Computed values

- tetragonal YCu2Si2 (I4/mmm, no. 139), no grain boundaries, completely diffuse surface scattering, orientation average: RPBE + a Boltzmann size-effect model (remark: not checked against measurements; its bulk resistivity comes from a calculation that missed its lab check) 295 K resistivity of a 5 nm-thick film 25.7 micro-ohm cm, 295 K resistivity of a 10 nm-thick film 18.6 micro-ohm cm, 295 K resistivity of a 20 nm-thick film 14.6 micro-ohm cm, 295 K resistivity of a 50 nm-thick film 12.1 micro-ohm cm
- B31 nickel monosilicide, monocrystalline with (111) top facet, current flow along [1-10], zero surface specularity: r²SCAN + a Boltzmann size-effect model (remark: not checked against measurements; its bulk resistivity comes from a calculation that missed its lab check) 295 K resistivity of a 5 nm-thick film 20.8 micro-ohm cm, 295 K resistivity of a 10 nm-thick film 14.7 micro-ohm cm, 295 K resistivity of a 20 nm-thick film 11.6 micro-ohm cm
- ScNi2In (Fm-3m), averaged over orientations, single crystal with fully diffuse surfaces: r²SCAN + a Boltzmann size-effect model (remark: not checked against measurements; its bulk resistivity comes from a calculation that missed its lab check) 295 K resistivity of a 5 nm-thick film 24.5 micro-ohm cm, 295 K resistivity of a 10 nm-thick film 19.4 micro-ohm cm, 295 K resistivity of a 20 nm-thick film 16.9 micro-ohm cm, 295 K resistivity of a 50 nm-thick film 15.5 micro-ohm cm
- Fe2P-type palladium silicide, (11-20)-oriented single crystal, current in the (11-20) plane at 90° to [0001], completely diffuse boundary scattering at the surfaces: r²SCAN + a Boltzmann size-effect model (remark: not checked against measurements; its bulk resistivity comes from a calculation that missed its lab check; the phonons aren't converged) 295 K resistivity of a 5 nm-thick film 47.0 micro-ohm cm, 295 K resistivity of a 10 nm-thick film 35.7 micro-ohm cm, 295 K resistivity of a 20 nm-thick film 29.9 micro-ohm cm
- tetragonal YAu2Si2 (I4/mmm, no. 139), monocrystalline with (101) top facet, current flow along [010], zero surface specularity: r²SCAN + a Boltzmann size-effect model (remark: not checked against measurements; its bulk resistivity comes from a calculation that missed its lab check) 295 K resistivity of a 5 nm-thick film 38.4 micro-ohm cm, 295 K resistivity of a 10 nm-thick film 28.4 micro-ohm cm, 295 K resistivity of a 20 nm-thick film 23.2 micro-ohm cm
- B19 WIr, (001)-oriented single crystal, current in the (001) plane at 90° to [010], completely diffuse boundary scattering at the surfaces: r²SCAN + a Boltzmann size-effect model (remark: not checked against measurements; its bulk resistivity comes from a calculation that missed its lab check) 295 K resistivity of a 5 nm-thick film 17.7 micro-ohm cm, 295 K resistivity of a 10 nm-thick film 15.0 micro-ohm cm, 295 K resistivity of a 20 nm-thick film 13.4 micro-ohm cm
- orthorhombic Al2NiSc (Cmcm, no. 63), monocrystalline with (111) top facet, current flow along [1-10], zero surface specularity: r²SCAN + a Boltzmann size-effect model (remark: not checked against measurements; its bulk resistivity comes from a calculation that missed its lab check) 295 K resistivity of a 5 nm-thick film 36.3 micro-ohm cm, 295 K resistivity of a 10 nm-thick film 27.9 micro-ohm cm, 295 K resistivity of a 20 nm-thick film 23.6 micro-ohm cm
- L12 Ag3In, no grain boundaries, completely diffuse surface scattering, orientation average: PBEsol + a Boltzmann size-effect model (remark: not checked against measurements; its bulk resistivity comes from a calculation that missed its lab check) 295 K resistivity of a 5 nm-thick film 13.3 micro-ohm cm, 295 K resistivity of a 10 nm-thick film 9.43 micro-ohm cm, 295 K resistivity of a 20 nm-thick film 7.26 micro-ohm cm, 295 K resistivity of a 50 nm-thick film 5.89 micro-ohm cm